DFT results

FeRh2Ge (I4/mmm), (100) surface, 4.0 Å film by r²SCAN -> E$_{surf}$ 1.91 J/m2
rock-salt GaTe (Fm-3m), (110) surface, 10.2 Å film by MACE-MPA-0 (machine-learned potential) -> E$_{surf}$ 0.29 J/m2
cubic NbRhRuSc (110) surface (F$\bar{4}$3m, No. 216), 13.4 Å thick film by SevenNet-0 (machine-learned potential) -> E$_{surf}$ 1.30 J/m2
KGaSe2 (C2/c), (001) surface, 16.1 Å film by SCAN+rVV10 (remark: doubtful: it includes the strain energy of another functional's geometry) -> E$_{surf}$ 0.40 J/m2
CsRbPtC2 (P3m1), (11-20) surface, 5.5 Å film by rev-vdW-DF2 (remark: doubtful: it includes the strain energy of another functional's geometry) -> E$_{surf}$ 0.27 J/m2
Cd2SeTe (I-42d), (110) surface, 8.9 Å film by r²SCAN -> E$_{surf}$ 0.30 J/m2
FeSbSe (P21/c), (100) surface, 11.3 Å film by PBEsol -> E$_{surf}$ 1.15 J/m2
tetragonal Cu$_{4}$Pt$_{3}$ (101) surface (I4/mmm, No. 139), 8.2 Å thick film by r²SCAN -> E$_{surf}$ 2.00 J/m2